Q: What does rev-vdW-DF2 give for GaBNAs [P-6m2] (at 0.5 GPa) (remark: without LO-TO splitting)?
A: The highest Γ-point phonon frequency is 911 cm⁻¹.

Q: What does DFT-r2SCAN give for CsRbH4N2 [Pm] (+3% biaxial strain in the (001) plane, other dimensions held)?
A: The elastic strain energy is 2.371 meV atom⁻¹ and the average in-plane stress (tensile positive) is 0.625 GPa.

Q: What does DFT-PBEsol give for ZrAuGa [F-43m, No. 216] (remark: doubtful)?
A: The directionally averaged hole effective mass (harmonic mean) is 0.272 m_0.

Q: What does DFT-r2SCAN give for SrAl2 [P4/nmm, No. 129]?
A: The a is 4.486 Å, the c is 7.841 Å, the theoretical density is 2.980 g/cm³ and the average nearest-neighbor distance is 2.936 Å.
Experimentally, SrAl2 (orthorhombic, Imma) has a density of 3.12 g/cm³.

Task: estimate the HISS result for Ta3Li2 [I4/mmm, No. 139].
Answer: mean atomic volume 17.5 Å3/atom

Task: estimate the DFT-PBEsol result for Ba2LaSbO6 [C2/m, No. 12].
Answer: mean atomic volume 15.9 Å3/atom

Q: What does optB88-vdW give for ordered Ba0.5Ca0.5As [P-6m2, No. 187] (uniaxially strained by +1% along [1-100])?
A: The theoretical band gap Eg is 0.00 eV.

Task: estimate the OFR2 result for LaYGaSi [F-43m].
Answer: electronic density of states near the Fermi level (within about 0.2 eV) 0.646 states/eV per atom and Fermi-surface average of vF 4.392 10⁵ m/s